| Formula | Symmetry | Case | Theory | Remark | Substitutional energy [eV] |
|---|---|---|---|---|---|
| barium titanium niobium oxide Ba2TiNbO6 | Cmmm | F-for-O substitution (next to 2 Ti), site fraction 1/18 | r²SCAN+D3(BJ) | doubtful: it includes the strain energy of another functional's geometry | -0.29 |
| tantalum tin selenide TaSn3Se8 | - | Sb-for-Sn substitution (site 1 of 2) in a sheet, site fraction 1/6 | r²SCAN+rVV10 | doubtful: it includes the strain energy of another functional's geometry | 0.24 |
| scandium indium nitride ScIn3N4 | P-43m | C-for-N substitution, site fraction 1/16 | LDA | doubtful: it includes the strain energy of another functional's geometry | 4.24 |
| zincblende GaBi | - | Ge-for-Ga substitution, site fraction 1/16 | MACE-MPA-0 (machine-learned potential) | - | 0.48 |
| chalcopyrite AgInS2 | - | Zn-for-Ag substitution, site fraction 1/8 | PBE+D3(BJ) | doubtful: it includes the strain energy of another functional's geometry | -0.24 |
| A15 Mo3Os | - | Au-for-Os substitution, site fraction 1/8 | LDA | doubtful: it includes the strain energy of another functional's geometry | 0.60 |
| magnesium zinc chloride MgZnCl4 | P-4m2 | Au-for-Mg substitution, site fraction 1/4 | r²SCAN+D3(BJ) | - | 5.98 |
| L12-ordered AgAu3 | - | Li-for-Ag substitution, site fraction 1/8 | r2SCAN | - | -1.20 |
| scandium iron germanide ScFeGe | P31m | Ru-for-Fe substitution, site fraction 1/9 | rev-vdW-DF2 | doubtful: it includes the strain energy of another functional's geometry | -0.48 |
| gallium aluminum nitride GaAl3N4 | P-43m | Si-for-Al substitution, site fraction 1/12 | PBEsol | - | 1.99 |
| 1T''-NbTe2 | - | In-for-Nb substitution (site 1 of 2), site fraction 1/9 | PET-OMat-S (machine-learned potential) | doubtful: it includes the strain energy of another functional's geometry | 2.25 |
| SrNbO3 | C2/m | P substituting for O (4-fold site), 1 in 18 | SevenNet-0 (machine-learned potential) | doubtful | 4.49 |